Calculated properties

1. MgZrTiO5 in Cmc21: PBEsol formation energy from the elements -3.16 eV per atom
2. Ag4Al in I4/m, no. 87: HSE06 (remark: doubtful: it includes the strain energy of another functional's geometry) formation energy from the elements -0.04 eV per atom
3. PbCd3SSe3 in Pmm2: PET-OMAD-S (machine-learned potential) formation energy from the elements -0.48 eV per atom
4. LuWN3 in R3c, no. 161: vdW-DF-cx (remark: doubtful: it includes the strain energy of another functional's geometry) formation energy from the elements -1.38 eV per atom
5. ordered Ba1.75Sr0.25GeAs2 in P1, no. 1: PET-OMAD-S (machine-learned potential) formation energy from the elements -0.88 eV per atom
6. PtCuZn3 in C2/c, no. 15: AM05 (remark: doubtful: it includes the strain energy of another functional's geometry) formation energy from the elements -0.29 eV per atom
7. Ti4CrGa3 in I4/mmm, no. 139: HSE06 (remark: doubtful: it includes the strain energy of another functional's geometry) formation energy from the elements -0.29 eV per atom
8. IrPTe in Pmn21, no. 31: TPSS (remark: doubtful: it includes the strain energy of another functional's geometry) formation energy from the elements -0.40 eV per atom
9. Mg6AuBi2 in P-62m, no. 189: PBEsol formation energy from the elements -0.34 eV per atom
10. La2O3-type U2N3: SevenNet-l3i5 (machine-learned potential) formation energy from the elements -1.43 eV per atom [lab value: U2N3 (Ia-3): formation enthalpy = -169.4 kcal/mol (298 K, dissociation pressure)]
11. ordered PbSi0.5Ge0.5O3 in Fm-3m, no. 225: PBEsol formation energy from the elements -1.69 eV per atom
12. ordered Ca2NCl0.5I0.5 in R-3m, no. 166: PET-OMAD-S (machine-learned potential) formation energy from the elements -1.51 eV per atom
13. Zr3Ti3GaBiSb in P-6: PBEsol formation energy from the elements -0.58 eV per atom
14. Ag3Cu4 in R3, no. 146: PET-OMAD-S (machine-learned potential) formation energy from the elements 0.10 eV per atom
15. ordered Ti3In0.5Ga0.5O in Amm2, no. 38: r²SCAN formation energy from the elements -1.37 eV per atom
16. ordered Zr0.75Ti0.25AuIn2 in I4/mmm, no. 139: PBEsol formation energy from the elements -0.39 eV per atom
17. C4N2H12Cl in P21/c, no. 14: LDA (remark: doubtful: it includes the strain energy of another functional's geometry) formation energy from the elements -0.41 eV per atom
18. LaBiIn2O6 in Pmn21, no. 31: LDA formation energy from the elements -2.13 eV per atom
19. Hf6Ga2N in P-3m1, no. 164: PET-OMAD-S (machine-learned potential) formation energy from the elements -0.65 eV per atom
20. ordered V3Te0.5Se0.5 in Pm-3, no. 200: r2SCAN-L formation energy from the elements -0.14 eV per atom
21. SrPt3Si2 in P63/mmc, no. 194: SevenNet-0 (machine-learned potential) formation energy from the elements -0.89 eV per atom
22. HfNb2N in P4/nmm: PBEsol formation energy from the elements -0.89 eV per atom
23. RhNi2Zn3 in P4/mmm: HSE06 (remark: doubtful: it includes the strain energy of another functional's geometry) formation energy from the elements -0.37 eV per atom
24. ordered Cs0.5Rb1.5TlCl5 in Pmm2, no. 25: r²SCAN formation energy from the elements -1.58 eV per atom
25. NaSnBr3 in Cmc21, no. 36: rVV10 formation energy from the elements -1.34 eV per atom
26. V7Cr in I4/mmm, no. 139: r²SCAN formation energy from the elements 0.02 eV per atom
27. Fe3CoB4 in Cm, no. 8: r²SCAN (remark: doubtful: it relaxed to a cell whose proportions differ from the given one's by over 8%) formation energy from the elements -0.25 eV per atom
28. CeNi2Ge2 in I4/mmm, no. 139: PET-OMat-S (machine-learned potential) formation energy from the elements -0.66 eV per atom
29. TiCu2Al in P63/mmc, no. 194: PET-OMAD-S (machine-learned potential) formation energy from the elements -0.28 eV per atom
30. Cu2SnSeTe2 in Cmc21: PBEsol formation energy from the elements -0.13 eV per atom
31. Sc3Ru2Al in P4/mmm: SOGGA (remark: doubtful: it includes the strain energy of another functional's geometry) formation energy from the elements -0.52 eV per atom
32. RhPt2Ni5 in I4/mmm: MACE-MPA-0 (machine-learned potential) formation energy from the elements -0.04 eV per atom